subsurface interstitial O under the Ru(10-11) surface, the most weakly bound atom of an adsorbed layer of 15.1 O atoms/nm² (10 per cell), with the others left on the surface, most stable site 2.15 to 4.3 Å deep by RPBE on rescaled rev-vdW-DF2 geometries (remark: the same calculation in rev-vdW-DF2 missed its lab check on pure metals) => ΔE relative to on-surface O 2.32 eV
O absorbed interstitially beneath the Al-terminated (110) surface of γ-phase TiAl, indices of the four-atom cell, the most weakly bound atom of an adsorbed layer of 10.2 O atoms/nm² (7 per cell), with the others left on the surface, most stable site up to 2.15 Å deep by RPBE on rescaled rev-vdW-DF2 geometries (remark: the same calculation in rev-vdW-DF2 missed its lab check on pure metals; metastable, as a structure with another adatom moved lies lower) => ΔE relative to on-surface O 0.29 eV
subsurface interstitial O under the Pd(111) surface, the most weakly bound atom of an adsorbed layer of 15.1 O atoms/nm² (9 per cell), with the others left on the surface, most stable site up to 2.15 Å deep by rev-vdW-DF2 (remark: this method missed its lab check on pure metals; a host atom moved far off its site; metastable, as a structure with a displaced host atom lies over 1 eV lower; reference state: metastable, as a structure with a displaced host atom lies over 1 eV lower) => ΔE relative to on-surface O -0.89 eV
subsurface O interstitial at the Sc-terminated ScSi(010) surface, axes c < a < b, the most weakly bound atom of an adsorbed layer of 10.3 O atoms/nm² (6 per cell), with the others left on the surface, most stable site 2.15 to 4.3 Å deep by rev-vdW-DF2 (remark: this method missed its lab check on pure metals; a whole plane shifted sideways, so it may depend on the slab's size; reference state: metastable, as a structure with a displaced host atom lies lower) => ΔE relative to on-surface O 0.51 eV